[optB88-vdW] Nb₂NiV (Ama2) (remark: doubtful: it includes the strain energy of another functional's geometry): energy of mixing from V3Ni and Nb3Ni in the Pm-3n structure = 37.24 meV/atom